First-principles data

Compound  Space group  Case  Method  Remark  Formation energy [eV/atom]
tetragonal MgZn3O4  P4/mmm  -  r²SCAN  -  -1.9
cubic cobalt monogermanide (CoGe)  F-43m  -  PW91  doubtful: it includes the strain energy of another functional's geometry  0.5
orthorhombic HfSiCSn  Pmm2  -  GGA-PBEsol  -  0.4
Ga2Al2AsN3  Fmm2  -  r2SCAN+D3(BJ)  doubtful: it includes the strain energy of another functional's geometry  -0.7
La2BiAlO6  P-6m2  -  r²SCAN  -  -2.9
tetragonal AuNi2  I4/mmm  ferromagnetically ordered  GGA-PBEsol  -  0.1
Mn2Al2PbSn  P4mm  -  PW91  doubtful: it includes the strain energy of another functional's geometry  0.1
W3MoSe3Te5  Pm  -  r²SCAN  doubtful: it includes the strain energy of another functional's geometry  -0.3
tetragonal V2AsPO8  I-4  -  GGA-PBEsol  -  -1.8
hexagonal Si3P4  P63/m  -  PET-OMat-S (machine-learned potential)  -  0.1
hexagonal Ti4AlC2Bi  P-6m2  -  GGA-PBE  doubtful: it includes the strain energy of another functional's geometry  -0.6
rhombohedral Mg6SSe5  R3  -  optB88-vdW  -  -1.5
MgZnO2  P3m1  -  PBEsol+D3  -  -2.3
trigonal GeBi3SbS7  P3m1  -  optB86b-vdW  doubtful: it includes the strain energy of another functional's geometry  -0.4
monoclinic Ga5AlN2P4  Cm  -  PBE+D4  doubtful: it includes the strain energy of another functional's geometry  -0.4
SnSi2CGe2  P3m1  -  PET-MAD-S 1.6+D3(BJ) (machine-learned potential)  -  0.2
tetragonal Ca2AlNbO6  P4/mmm  -  MACE-MPA-0 (machine-learned potential)  -  -3.0
monoclinic In7AlP7As  Pm  -  PBE+D3  -  -0.3
Ti2IrRuSi4  Pm  -  GGA-PBE  doubtful: it includes the strain energy of another functional's geometry  -0.5
cubic lead hafnate  -  -  RPBE  doubtful: it includes the strain energy of another functional's geometry  -2.4
orthorhombic HfTi3Si8  Pmm2  -  SCAN  doubtful: it includes the strain energy of another functional's geometry  -0.5
CaHfAg2Sn4  P4/mmm  -  GGA-PBEsol  -  -0.3
Li3SbS4  I-42m  -  MACE-MPA-0 (machine-learned potential)  -  -0.9
cubic Fe3AlH  Pm-3m  ferromagnetically ordered  GGA-PBEsol  -  -0.2
trigonal Co2NiSi6  P-3m1  -  GGA-PBEsol  doubtful: it includes the strain energy of another functional's geometry  -0.5
monoclinic WRe2SnTe8  Pm  -  r²SCAN  doubtful: it includes the strain energy of another functional's geometry  0.1
Pb2ZnF6  Immm  -  PET-MAD-S 1.6 (machine-learned potential)  doubtful: it includes the strain energy of another functional's geometry  -2.5
trigonal Sn4SiC3  P3m1  -  GGA-PBEsol  -  1.0
Pb3HfSnO7  I4mm  -  MACE-MPA-0 (machine-learned potential)  -  -1.9
cubic LiNiGa2  Fm-3m  -  MACE-MPA-0 (machine-learned potential)  -  -0.4
GeBiSbSe4  I-4m2  -  GGA-PBEsol  -  -0.2
ZrVTi2Si4  Pmmm  -  BLYP  doubtful: it includes the strain energy of another functional's geometry  -0.2